Crystal, Case, Theory, Remark, C_Q(¹¹⁵In) [MHz]
low-density a-InGaZnO4 model with ρ = 5.53 g·cm⁻³, "In atom (bonded to 5 O; 3.53 Å from the defect) at interstitial H (charge -1; as H on metal; nearest metals Ga at 1.6 Å, Zn at 1.7 Å, Ga at 3.1 Å, Ga at 3.1 Å and Ga at 3.1 Å)", LAK on r²SCAN geometries, "such values missed their lab check, which had only other elements; a learned potential made the glass; usually not the lowest form at this charge", 161